When BaCdPF in P4/nmm, no. 129 is calculated with r2SCAN, the net magnetic moment μ is 0.0 μB per atom.